| Formula | Space group | Case | Method | Remark | Result |
|---|---|---|---|---|---|
| beta-Ga2O3 | C2/m | Zr on Ga's site next to a vacancy of Ga, on the Ga site with 4 O neighbours at a mean 1.84 Å and the Ga site with 4 O neighbours at a mean 1.84 Å, net spin 1 μB at charge -1 and 0 μB at charge -2, in a metastable form at charge -1 | r2SCAN + one-dimensional multiphonon theory with HSE06 coupling | it has rearranged away from the named sites; one charge is never the lowest (negative U); such values missed their lab check badly, and real capture can be far faster | direct NMP electron capture cross section, 300 K, charge state -1 2.7e-20 cm² |
| fivefold site on the (01-12) surface of GaF3 | - | ligand transfer F* + Ga(NMe2)3 → NMe2* + GaF(NMe2)2, which hands NMe2 to a top Ga atom (originally bonded to 5 F), 2.01 nm² cell | r2SCAN+rVV10 | not checked against measurements | pre-reaction adsorption energy, negative for a bound state -3.64 eV; ΔE_rxn (separated reactants → adsorbed products, before desorption) -2.97 eV |
| the aqueous oxidation of the Ge-Ge bond of GeH3-GeH3 (a cluster model of germanium) by H2SO5 | - | 3 further explicit waters, etchant at 1 mol/L, its parts already together, one-step oxidation | LC-ωPBE-D3(BJ)/SMD//B3LYP-D4 | this method missed its lab check; B3LYP-D4 and ωB97M-V disagree, so the saddle may be misplaced; ωB97M-V's barriers for Ge and SiGe are far above those from measured etch rates | Δ‡G at 25 °C (greatest increase from the reactants or any preceding local minimum) 174.6 kJ mol⁻¹; lg(k/s⁻¹) per bond from Eyring theory at 25 °C and c(preassociated etchant) = 1 mol/L -17.8 |
| a-Al2O3 surface, F surface density 7.2 nm⁻² | - | ligand transfer F* + AlCl3 → Cl* + AlFCl2, which hands Cl to a top Al atom (originally bonded to 2 O and 2 F), 1.11 nm² cell | transition-state theory on ωB97M-V//r2SCAN+rVV10 | r2SCAN+rVV10 missed its lab check on barriers; one patch of a glass that a learned potential made; the barrier may be largely the molecule's release from another site; the products lie above the transition state; the surface is metastable, as it has a lower form | log10 k (k in s⁻¹) at 150 °C, starting from the adsorbed state 2.2; log10 k (k in s⁻¹) at 250 °C, starting from the adsorbed state 4.1; log10 k (k in s⁻¹) at 350 °C, starting from the adsorbed state 5.4 |
| amorphous In-Ga-Zn-O (In:Ga:Zn = 1:4:1) | - | O atom (bonded to 2 In and 2 Ga; 3.77 Å from the defect) at interstitial H (charge +1; as a hydroxyl; nearest metals Zn at 2.4 Å, Ga at 2.6 Å, In at 2.7 Å, Ga at 2.9 Å and Ga at 3.3 Å) | r2SCAN meta-GGA | such values missed their lab check; a learned potential made the glass | C_Q(¹⁷O) -1.54 MHz; η (EFG) 0.11 |
| yttrium at the (10-11)[1-210] symmetric tilt grain boundary in hcp ruthenium | - | one solute atom per 0.66 nm² | RPBE | only its sign in r2SCAN was checked against measurements | change in Griffith work of interfacial separation per solute atom (Rice-Wang, negative if embrittling), solute at the energetically preferred site on either fracture surface -2.56 eV |
| gaseous ZrCpMe | - | name: (cyclopentadienyl)(methyl)zirconium | G0W0@ωB97X-D3(BJ)//ωB97X-D3(BJ) | not checked against measurements | ionization energy of occupied level 13, counted from the highest, degenerate levels grouped 22.6 eV; ionization energy of occupied level 14, counted from the highest, degenerate levels grouped 26.9 eV; ionization energy of occupied level 15, counted from the highest, degenerate levels grouped 35.0 eV; ionization energy of occupied level 16, counted from the highest, degenerate levels grouped 36.1 eV |
| gaseous SbH2(NEtMe) | - | name: (ethylmethylamido)dihydridoantimony | G0W0@ωB97X-D3(BJ)//ωB97X-D3(BJ) | not checked against measurements | ionization energy of occupied level 14, counted from the highest, degenerate levels grouped 23.9 eV; ionization energy of occupied level 15, counted from the highest, degenerate levels grouped 27.5 eV |
| post-reaction complex for the gas-phase ligand metathesis ReF6 + Zn(C2H5)2 → Re(C2H5)F5 + Zn(C2H5)F | - | doublet | ωB97X-D3(BJ) | - | entropy change from the isolated reactants at 298 K and 1 bar -184.8 J/(mol K); fluorine–zinc interatomic distance (shorter additional reactant–reactant bond) 2.06 Å; Mayer bond order of the shorter additional F-Zn bond between the two reactants 0.29; F–Zn bond length for the longer additional bond between the two reactants 2.21 Å; bond order (Mayer) of the longer extra fluorine–zinc bond joining the two reactants 0.19; total Hirshfeld charge of the reactant 1 fragment -0.39 e |
| dissociation of adsorbed CH3CH2CH2CH3 into adsorbed CH3CH2CH2CH2 and H on Si/Ti-terminated C54 TiSi2(131) (a < b < c setting) | - | - | RPBE//rev-vdW-DF2 | not checked against measurements | Δ_rE for separately adsorbed species 0.37 eV |
| 4H-CSi | - | Ta_Si, 4H polytype, charge -1, spin 1, on the quasi-cubic site of Si, about C3v symmetry, nucleus: Si with 4 C at 1.83 to 1.90 Å, 3.14 Å from the atom with the most spin, mean of 6 alike | HSE06 hybrid DFT | the isotropic part lacks core polarization | ²⁹Si Fermi contact term -26.3 MHz; anisotropic ²⁹Si hyperfine constant b (A∥ = a + 2b) -1.16 MHz |
| AsGa | #216 | substitutional O solute on the As site at a coherent (111) twin boundary, a rotation twin, charge +1, relative to its site in the bulk on the polar fault's lower-energy side | PBEsol on rescaled r2SCAN geometries (VASP) | not checked against measurements; uncertain by about 0.005 eV from the potential step across the fault | site energy at 1.2 Å from the fault center toward the cation face (hexagonal stacking) -0.057 eV; segregation energy E_seg (negative if favorable) in locally cubic stacking, 2.1 Å from the fault center on the anion-face side 0.008 eV |
| bare Ge(100), with buckled dimers (p(2×2)) | - | N atom (in C6H18HfN3; bonded to 2 C and Hf) of the adsorbed product of the step Hf(NMe2)3* → Hf(NMe2)2* + NMe2* (earlier: Hf(NMe2)4 dissociates at its bond to NMe2), coverage 0.78 per nm² | r2SCAN+rVV10 | the product may have lower forms | length of the N–C bond 1.45 Å; length of the N–Hf bond 2.00 Å; z − z(top heavy atom of the adsorbate-free surface) 2.1 Å |
| amorphous gallium zinc oxide with an atomic Ga:Zn ratio of 2:1 | - | O atom (bonded to 2 Ga and 1 Zn at 1.81 to 2.04 Å), defect-free, quenched sample 7 | r2SCAN meta-GGA | such values missed their lab check; a learned potential made the glass | C_Q(¹⁷O) 5.52 MHz; η (EFG) 0.76 |
| bare Mo(110) | - | band of the symmetric Mo-C stretch of CH3 bonded to three Mo (one mode per cell) at the reacting site after the step OMe* → O* + CH3* (earlier: OMe is adsorbed alone), 1.1 nm² cell | DFT (PBEsol) | such values missed their lab check in r2SCAN+rVV10; the product may have lower forms | harmonic frequency 429 cm-1 |
| polar orthorhombic (Pca21) ZrO2 with Mg on 3.12% of the cation sites and Nb on 6.25% of the cation sites | - | stress-free, one quasi-random Zr29Nb2MgO64 cell, uniform polarization reversal through the tetragonal structure | r2SCAN meta-GGA | not checked against measurements | activation barrier for ferroelectric switching 32.4 meV per formula unit; energy of the switched state referenced to the as-built state, dopants staying on the same sites -0.5 meV per formula unit; spontaneous polarization P_s (half the switched charge along c) 51.1 μC/cm² |
| amorphous indium zinc oxide with an atomic In:Zn ratio of 5:1 | - | O atom (neighbours Zn at 2.00 Å (which has 5 O), Zn at 2.02 Å (4 O), Zn at 2.16 Å (5 O), In at 2.18 Å (5 O); 2.75 Å from the defect) at an O vacancy (charge 0; the missing O was bonded to 3 In; nearest metals In at 1.8 Å, In at 1.9 Å, In at 2.2 Å, Zn at 3.4 Å and Zn at 3.5 Å), 1 eV broadening, energy scale calibrated to ZnO's measured peak | r2SCAN with a full core hole | not checked against measurements; a learned potential made the glass; it may ionize in a larger cell; includes a lasting rearrangement of the glass | O K-edge XAS peak cross-section (1st of 3 peaks) 1.11 Mb; O K-edge absorption cross section at the 2nd of 3 peaks 0.86 Mb; oxygen K-edge X-ray absorption cross section at peak 3 of 3 0.53 Mb |
| (Ca, W) co-doped monoclinic Hf0.5Zr0.5O2 (P21/c) with 3.12% Ca and 3.12% W on the cation sites | - | stress-free, one quasi-random Hf15Zr15CaWO64 cell | r2SCAN meta-GGA | not checked against measurements | average ion-clamped dielectric constant ε_∞ 4.74 |
| gaseous Fe(C6H6)(C4H6) | - | name: (benzene)(butadiene)iron | B2GP-PLYP-D3(BJ)//ωB97X-D3(BJ) | not checked against measurements; the double hybrid and the other functionals disagree; spin-contaminated | vertical ionization energy 7.58 eV; adiabatic ionization potential 7.35 eV |
| amorphous In-Ga-Zn-O (In:Ga:Zn = 2:3:1) | - | Zn atom (bonded to 5 O; to 4 O without the defect; 2.46 Å from the defect) at interstitial H (charge -1; as a hydroxyl; nearest metals Ga at 2.3 Å, Zn at 2.5 Å, Zn at 2.8 Å, Ga at 2.9 Å and In at 2.9 Å) | r2SCAN meta-GGA | such values missed their lab check; a learned potential made the glass; it may ionize in a larger cell; metals trap two of the electrons, and in HSE06 such forms are almost never as stable as charge +1 | nuclear quadrupole coupling constant C_Q of ⁶⁷Zn 23.2 MHz; η (EFG) 0.58 |
| Si0.5Ge0.5(100)-(2×1), with one H on each dimer atom, after adsorbing 19.6 O per nm² | - | removal of one surface atom as SiO(g), 1.23 nm² cell | HSE06//r2SCAN+rVV10 | not checked against measurements; a rebuilt layer, which a real surface needn't reach; an upper bound; one random arrangement of the alloy | E_rem, lowest value among the sites found, any ligands sourced from the surface 5.44 eV |
| polar orthorhombic (Pca21) Hf0.5Zr0.5O2 with N on 3.12% of the anion sites and compensating vacancies on 1.56% of the O sites | - | (001) film at 0% biaxial strain, one quasi-random Hf16Zr16O61N2 cell, lowest unconstrained path found for polarization reversal in 32 formula units | HSE06 on r2SCAN+rVV10 geometries | - | calculated energy gap (at the transition state) 4.52 eV |
| reaction Ti(CH3)Cl3* + Al* → Ti(CH3)Cl2* + AlCl* on Al-terminated γ-TiAl(110) precovered with 17.5 Al per nm² | - | 1.37 nm² cell | harmonic transition-state theory on optB88-vdW//rev-vdW-DF2 | the same calculation in rev-vdW-DF2 missed its lab check on clean surfaces' barriers; only an estimate, as no saddle converged; may be too fast, as any rise to the separated fragments isn't counted | lg(k_f/s⁻¹) at 200 °C, site-normalised, unit coverages 12.6; lg(k_f/s⁻¹) at 300 °C, site-normalised, unit coverages 12.6; lg(k_f/s⁻¹) at 400 °C, site-normalised, unit coverages 12.5 |
| Zn2SnO4 (P4122) with 6.25% Sb substitution for Zn (1.5×10²¹ cm⁻³) | - | periodic array of neutral dopants, site beside 4 O, at the undoped r2SCAN lattice, site symmetry 2, no spin-orbit coupling | HSE06 on r2SCAN geometries | not checked against measurements | height of the Fermi level above the conduction band bottom for rigid-band doping of the pure crystal to the same free-electron density 1.385 eV; D(E_F) for rigid bands of the pure host at matched electron density 2.2e+21 per eV per cm³ |